Simulation summary

Compound	Space group	Theory	Result
Hf4Fe3Cu	#123	DFT-r2SCAN	electric field gradient Vzz at Cu -2.11 ×10²¹ V/m²; η of the EFG at Cu 0.00; unsigned quadrupole coupling constant (QCC) of Cu 11.3 MHz; highest Cu NQR frequency 5.63 MHz
RbB3N2H12	#14	DFT-r2SCAN	electric field gradient Vzz at Rb 1.59 ×10²¹ V/m²; η of the EFG at Rb 0.47; unsigned quadrupole coupling constant (QCC) of Rb 5.12 MHz; highest Rb NQR frequency 2.65 MHz
RhPt	#166	DFT-r2SCAN	electric field gradient Vzz at Rh 1.40 ×10²¹ V/m²; η of the EFG at Rh 0.00
Ba2Pr2Co4O11	#10	r2SCAN+U	electric field gradient Vzz at Ba -6.21 ×10²¹ V/m²; η of the EFG at Ba 0.76; unsigned quadrupole coupling constant (QCC) of Ba 35.5 MHz; highest Ba NQR frequency 19.4 MHz
Ga4SnSe7	#31	r2SCAN+rVV10	electric field gradient Vzz at Sn -14.4 ×10²¹ V/m²; η of the EFG at Sn 0.69
Nb10Ge6C	#162	DFT-r2SCAN	electric field gradient Vzz at Ge 9.42 ×10²¹ V/m²; η of the EFG at Ge 0.87; unsigned quadrupole coupling constant (QCC) of Ge 44.7 MHz; highest Ge NQR frequency 6.96 MHz; electric field gradient Vzz at C -0.31 ×10²¹ V/m²; η of the EFG at C 0.00
TaMoGaC	#164	DFT-r2SCAN	electric field gradient Vzz at Ta 11.5 ×10²¹ V/m²; η of the EFG at Ta 0.00; unsigned quadrupole coupling constant (QCC) of Ta 878 MHz; highest Ta NQR frequency 188 MHz; electric field gradient Vzz at Mo 0.30 ×10²¹ V/m²; η of the EFG at Mo 0.00
Rb2TcBr4Cl2	#139	r2SCAN+rVV10	electric field gradient Vzz at Cl 14.1 ×10²¹ V/m²; η of the EFG at Cl 0.00; unsigned quadrupole coupling constant (QCC) of Cl 27.8 MHz; highest Cl NQR frequency 13.9 MHz
C15H10N2O2S	#9	r2SCAN+rVV10	electric field gradient Vzz at S 17.8 ×10²¹ V/m²; η of the EFG at S 0.93; unsigned quadrupole coupling constant (QCC) of S 29.9 MHz; highest S NQR frequency 16.9 MHz
CrSeS	#186	r2SCAN+rVV10	electric field gradient Vzz at S -5.46 ×10²¹ V/m²; η of the EFG at S 0.06; unsigned quadrupole coupling constant (QCC) of S 9.16 MHz; highest S NQR frequency 4.58 MHz
NdCo2As2	#139	DFT-r2SCAN	electric field gradient Vzz at Co -3.10 ×10²¹ V/m²; η of the EFG at Co 0.00; unsigned quadrupole coupling constant (QCC) of Co 31.4 MHz; highest Co NQR frequency 6.74 MHz; electric field gradient Vzz at As 13.7 ×10²¹ V/m²; η of the EFG at As 0.00
Au5Ga4	#87	DFT-r2SCAN	electric field gradient Vzz at Ga -12.0 ×10²¹ V/m²; η of the EFG at Ga 0.76; unsigned quadrupole coupling constant (QCC) of Ga 49.5 MHz; highest Ga NQR frequency 27.0 MHz
SrSn4Te5	#71	r2SCAN+rVV10	electric field gradient Vzz at Sr -2.57 ×10²¹ V/m²; η of the EFG at Sr 0.34; unsigned quadrupole coupling constant (QCC) of Sr 19.0 MHz; highest Sr NQR frequency 3.13 MHz
Li3Mg(CO3)(PO4)	#4	DFT-r2SCAN	electric field gradient Vzz at P -1.04 ×10²¹ V/m²; η of the EFG at P 0.84
BaCuSbSe3	#55	r2SCAN+rVV10	electric field gradient Vzz at Cu 2.10 ×10²¹ V/m²; η of the EFG at Cu 0.50; unsigned quadrupole coupling constant (QCC) of Cu 11.2 MHz; highest Cu NQR frequency 5.82 MHz
C6H10N3O6PZn	#2	r2SCAN+rVV10	electric field gradient Vzz at Zn 2.08 ×10²¹ V/m²; η of the EFG at Zn 0.73; unsigned quadrupole coupling constant (QCC) of Zn 6.13 MHz; highest Zn NQR frequency 1.70 MHz; electric field gradient Vzz at P 2.82 ×10²¹ V/m²; η of the EFG at P 0.35
C7H9N	P43	r2SCAN+rVV10	electric field gradient Vzz at N -9.07 ×10²¹ V/m²; η of the EFG at N 0.37; unsigned quadrupole coupling constant (QCC) of N 4.48 MHz; highest N NQR frequency 3.77 MHz
PbSO3	P21/m	DFT-r2SCAN	electric field gradient Vzz at Pb 4.88 ×10²¹ V/m²; η of the EFG at Pb 0.49; electric field gradient Vzz at S -20.2 ×10²¹ V/m²; η of the EFG at S 0.04; unsigned quadrupole coupling constant (QCC) of S 34.0 MHz; highest S NQR frequency 17.0 MHz
Ti6FeNi	I4/mmm	DFT-r2SCAN	electric field gradient Vzz at Fe -1.43 ×10²¹ V/m²; η of the EFG at Fe 0.00; electric field gradient Vzz at Ni 1.94 ×10²¹ V/m²; η of the EFG at Ni 0.00; unsigned quadrupole coupling constant (QCC) of Ni 7.59 MHz; highest Ni NQR frequency 3.80 MHz
ytterbium(II) bromide	#61	r2SCAN+rVV10	electric field gradient Vzz at Yb 3.72 ×10²¹ V/m²; η of the EFG at Yb 0.88
TiTeS	#11	r2SCAN+rVV10	electric field gradient Vzz at S 1.26 ×10²¹ V/m²; η of the EFG at S 0.57; unsigned quadrupole coupling constant (QCC) of S 2.12 MHz; highest S NQR frequency 1.11 MHz
Pt2As2O7	Fd-3m	DFT-r2SCAN	electric field gradient Vzz at As -1.10 ×10²¹ V/m²; η of the EFG at As 0.00; unsigned quadrupole coupling constant (QCC) of As 8.30 MHz; highest As NQR frequency 4.15 MHz
HgSn3SbAs	#11	r2SCAN+rVV10	electric field gradient Vzz at Sb 6.39 ×10²¹ V/m²; η of the EFG at Sb 0.97; unsigned quadrupole coupling constant (QCC) of Sb 83.9 MHz; highest Sb NQR frequency 22.3 MHz; electric field gradient Vzz at As 1.75 ×10²¹ V/m²; η of the EFG at As 0.67
HfMnAl2	#123	DFT-r2SCAN	electric field gradient Vzz at Hf 9.62 ×10²¹ V/m²; η of the EFG at Hf 0.30; unsigned quadrupole coupling constant (QCC) of Hf 784 MHz; highest Hf NQR frequency 166 MHz; electric field gradient Vzz at Mn 6.36 ×10²¹ V/m²; η of the EFG at Mn 0.07